Calculated properties

amorphous SiO2 surface at a coverage of 4.1 OH per nm², reacted MeCHO (inserted into a surface Si-O bond), coverage 0.69 per nm² / r2SCAN on r2SCAN+rVV10 geometries (remark: one small patch, and a learned potential made the glass; the surface is metastable, as it has a lower form; other products may be lower) / shift of the vacuum level by the adsorbate (relative to the adsorbate-free surface) -0.15 eV